{"formula": "gaseous GeMe3(SMe)⁺", "case": "doublet, cation of: (methanethiolato)trimethylgermane", "xc": "ωB97X-D3(BJ)", "Ge-C distance (center to ligand) [Å]": 1.933, "Ge-S distance [Å]": 2.376, "smallest C-Ge-C angle [degrees]": 116, "largest C-Ge-C angle [degrees]": 117, "smallest C-Ge-S angle [degrees]": 101, "largest C-Ge-S angle [degrees]": 103}
{"formula": "adsorbate-free Ru (0001) facet", "case": "surface Ru atom (bonded to 9 Ru, and to Cl of the adsorbate; level with the adsorbate-free surface's top heavy atom; one of 3 alike) beside the adsorbed product of the step MoO2Cl2 → MoO2Cl* + Cl*, surface coverage 0.99 nm⁻²", "xc": "PBEsol ΔSCF on r²SCAN+rVV10 geometries", "remark": "its lab check passed, but had no case like this; the product may have lower forms", "core-level Ru 3d5/2 binding energy (from the Fermi level, calibrated to one measured line) [eV]": 279.76, "core-level Ru 3d5/2 binding-energy shift (relative to the substrate's own line) [eV]": -0.23}
{"formula": "slab model of the monoclinic ZrO₂ (100) surface (P21/c, free-standing, 6 cation layers)", "case": "with 4 adsorbed H₂O per face in a 28 Å² surface unit cell", "xc": "one-shot HSE06 on r²SCAN+rVV10 orbitals and geometries", "remark": "this method missed its lab check; some molecules are loosely bound and turn easily; sensitive to the arrangement of H; the k-mesh can miss a band edge", "ionisation energy (from the bulk band edge, face with the higher vacuum level) [eV]": 8.50, "ionisation energy (from the bulk band edge, face with the lower vacuum level) [eV]": 8.41}
{"formula": "OC(O)C(O)CC(O)O* dissociation to OC(O)CC(O)CO* + O* at the (111) surface of copper", "xc": "r²SCAN+rVV10//rev-vdW-DF2", "remark": "not checked against measurements", "reaction energy (each species adsorbed separately) [eV]": 1.04}
{"formula": "vapor-phase reaction between the acetylacetonato complex Ir(acac) and NH₃ yielding IrH(acac)(NH₂)", "case": "acac: acetylacetonate", "xc": "PW6B95-D3(BJ)//ωB97X-D3(BJ)", "remark": "the same calculation in ωB97M-V missed its lab check on activation energies", "activation enthalpy at 298 K (from separated reactants, singlet path) [kJ/mol]": -64.8}
{"formula": "NH₂/NH-terminated amorphous Si₃N₄ (4.3 NH₂/nm², 4.3 NH/nm²)", "case": "reaction Mo(CO)6 → MoC6O6(NH2)* (in which the surface's Si-N bond parts, with what it took from the surface in brackets) at a full inhibitor layer of benzotriazole (bound by benzotriazole + NH2* → C6H4N3* + NH3; 3.4 per nm²), less one molecule per cell,, 1.16 nm² supercell, gas pressure 10 Pa", "xc": "transition-state theory on ωB97M-V//r²SCAN+rVV10", "remark": "not checked against measurements; from a constrained structure, not a true saddle; its edge-sharing tetrahedra may be unusually reactive; one patch of a glass that a learned potential made; the slab has a lower form; with estimated vibrations", "log10 of the rate constant of the reaction from the adsorbed state in s⁻¹ (250 °C)": -25.8}
{"formula": "zircon (O₄SiZr)", "case": "vacancy–vacancy defect pair (V_{O}–V_{O}), minimum-energy configuration at every charge state", "xc": "DD-r²SCAN", "remark": "its two charges lie on unlike sites or axes; not checked against measurements", "transition level above valence band (+4/+1) [eV]": 4.05, "pressure coefficient of the transition level's height above the valence band (+4/+1) [meV/GPa]": -17, "pressure coefficient of the transition level's depth below the conduction band (+4/+1) [meV/GPa]": 43}
{"formula": "F-43m InP containing 3.1×10²⁰ cm⁻³ of C_P defects (1.56% of P sites)", "case": "non-SOC calculation, ordered array of charge-neutral dopants, undoped r2SCAN+rVV10 cell parameters", "xc": "TASK on r²SCAN geometries", "remark": "not checked against measurements", "dopant scattering potential for holes (rms matrix element times cell volume, between states 0.46 Å⁻¹ apart and 0.16 eV from the band edge) [eV Å³]": 24}
{"formula": "CsCl-type BePd", "case": "r2SCAN-relaxed structure", "xc": "PBEsol", "remark": "the lattice has imaginary phonons at 295 K in one or more functionals", "ballistic conductance per area (across the (001) plane) [×10¹⁵ S/m²]": 0.924, "ballistic conductance per area (across the (110) plane) [×10¹⁵ S/m²]": 0.915, "ballistic conductance per area (across the (111) plane) [×10¹⁵ S/m²]": 0.949}
{"formula": "first transition state in the aqueous cleavage of the Si-N bond of Si(NH2)2(OH)-NHSiH3 (a cluster model of silicon nitride) by water", "case": "3 further explicit waters, in pure water, associative path; at this point: Si-O forms", "xc": "B3LYP-D4/C-PCM", "Si-N distance (bond to the leaving group) [Å]": 1.733, "magnitude of the imaginary frequency [cm-1]": 109, "Si-O distance (forming bond) [Å]": 2.321, "angle between the forming bond and the bond to the leaving group [degrees]": 82}
{"formula": "Cu atom occupying the B lattice site of a freestanding h-BN single layer", "xc": "HSE06", "remark": "depends on the cell's size; not checked against measurements", "formation energy when neutral (from fcc Cu and α-B) [eV]": 7.79}
{"formula": "Si₃Ge (P-4m2) doped with arsenic to 7.5×10²⁰ cm⁻³ (6.25% of the germanium sites)", "case": "non-SOC calculation, ordered alloy host at its undoped r2SCAN lattice constants, periodic neutral impurity array", "xc": "LAK on r²SCAN geometries", "remark": "not checked against measurements; the sampled k-points may miss some valleys", "Fermi level above the conduction band edge (undoped host with as many electrons in jellium) [eV]": 0.359}
{"formula": "TiN(111), with a full layer of O in the places of the next N, and H on one O in three", "case": "reaction O-H* + MoO2Cl2 → O-MoOCl2(OH)*, 0.93 nm² cell, gas at 10 Pa", "xc": "transition-state theory on rev-vdW-DF2//r²SCAN+rVV10", "remark": "this method missed its lab check on sticking probabilities; crowded by its periodic images; the adsorbed molecule is an ion; the product can fall back, so it assumes a further step that takes 1 s", "log10 of the net rate per site in s⁻¹, ignoring competing reactions (150 °C)": -1.4, "log10 of the net rate per site in s⁻¹, ignoring competing reactions (250 °C)": -3.7, "log10 of the net rate per site in s⁻¹, ignoring competing reactions (350 °C)": -5.3, "log10 of the net rate per site in s⁻¹, ignoring competing reactions (450 °C)": -6.4}
{"formula": "interstitial N₂ molecule in amorphous In-Ga-Zn oxide (In:Ga:Zn = 2:1:2)", "case": "at a site beside a void where it rests at charge 0 as an N2 molecule, with N bonded to In at 2.48 Å, and N bonded to Zn at 2.38 Å, Fermi level at the conduction band minimum, against N2 gas", "xc": "HSE06 (relaxed in HSE06)", "remark": "a learned potential made the glass; not checked against measurements; without dispersion; one site in one model; includes a lasting rearrangement of the glass", "formation energy (charge 0) [eV]": 1.55}
{"formula": "monoclinic HfO2", "sg": "P21/c", "case": "Fe on Hf's site, in its lowest form at each charge", "xc": "HSE06", "remark": "not checked against measurements", "transition level above valence band (-1/-2) [eV]": 3.54, "pressure coefficient of the transition level's height above the valence band (-1/-2) [meV/GPa]": 30, "pressure coefficient of the transition level's depth below the conduction band (-1/-2) [meV/GPa]": -30}
{"formula": "non-crystalline Ga-Zn oxide of metal composition Ga:Zn = 1:2", "case": "Zn atom (bonded to 4 O; 2.15 Å from the defect) at an O vacancy (charge +2; the missing O was bonded to 2 Ga and 2 Zn; nearest metals Zn at 1.6 Å, Zn at 2.1 Å, Ga at 2.4 Å, Ga at 2.9 Å and Zn at 3.1 Å)", "xc": "r2SCAN", "remark": "such values missed their lab check; a learned potential made the glass; includes a lasting rearrangement of the glass", "quadrupole coupling C_Q of ⁶⁷Zn [MHz]": 38.7, "field-gradient asymmetry η": 0.31}